Calculated properties

[TASK on r²SCAN+rVV10 geometries] 2H-MoTe2:Nb (P63/mmc, [Nb] = 4.1×10²⁰ cm⁻³, 3.12% of Mo sites), bulk layered host at its undoped r2SCAN+rVV10 lattice constants, regularly spaced neutral dopants, without spin-orbit effects (remark: not checked against measurements): v_doped/v_undoped (band velocity at the Fermi surface, supercell folding corrected) = 0.99, retained spectral weight (unfolded band, Fermi surface) = 75 %, niobium admixture in the band at the Fermi energy = 5.3 %, site-projected band weight at the Fermi surface (replaced atom, before doping) = 2.4 %
[r²SCAN] InGaZnO4:Sn (R3m) at a doping concentration of 7.7×10²⁰ cm⁻³ (6.25% of Ga replaced), crystal with separate Ga and Zn layers, neutral dopants in a periodic supercell, undoped r2SCAN lattice parameters, without SOC (remark: not checked against measurements): v_doped/v_undoped (band velocity at the Fermi surface, supercell folding corrected) = 1, retained spectral weight (unfolded band, Fermi surface) = 93 %, tin admixture in the band at the Fermi energy = 4.6 %, site-projected band weight at the Fermi surface (replaced atom, before doping) = 1.0 %
[LAK on r²SCAN geometries] C-doped Ge (Fd-3m, 3.12 at.% substitutional C, 1.4×10²¹ cm⁻³), periodic neutral impurities, r2SCAN lattice of the undoped host, spin-orbit coupling neglected, conduction band minimum taken at the L point (remark: not checked against measurements): conduction electron group velocity as a fraction of the undoped band's at the filling level for one electron per dopant atom, corrected for folding by the dopant superlattice = 0.93, unfolded conduction-band spectral weight at the Fermi level expected for one electron per dopant = 71 %, projection of the conduction band onto C atoms at the Fermi energy for one electron per dopant atom = 6.3 %, percentage contribution of the replaced atom to the undoped conduction band, at the level it would fill to if each dopant gave one electron = 3.1 %
[HSE06 on r²SCAN geometries] P63mc ZnO containing 1.2×10²¹ cm⁻³ of Al_Zn substitutional defects (2.78% of Zn sites), periodically repeated neutral dopants, lattice constants fixed at the undoped r2SCAN values, no SOC (remark: not checked against measurements): v_doped/v_undoped (band velocity at the Fermi surface, supercell folding corrected) = 1.02, retained spectral weight (unfolded band, Fermi surface) = 99 %, aluminum admixture in the band at the Fermi energy = 0.7 %, site-projected band weight at the Fermi surface (replaced atom, before doping) = 1.3 %